Computed values

- Mo1 Nb1 Se3 Te1 [Imm2, No. 44]: r2SCAN+D3(BJ) ΔH$_f$ -0.8 eV atom⁻¹
- Ir5 Rh1 [Amm2, No. 38], (110) face, slab thickness = 4.6 Å: PBEsol work function Φ 5.4 eV
- Ag4 Se5 Sn1 [I4/m, No. 87], (001) face, slab thickness = 5.5 Å: PBEsol mean density of states in a window of roughly ±0.2 eV centred on E$_F$ 0.599 states/eV per atom
- Ge7 Sn1 [Imm2, No. 44], neutral V$_\text{Sn}$, periodic cell with 32 atoms: HSE06 mean density of states in a window of roughly ±0.4 eV centred on E$_F$ 0.123 states/eV per atom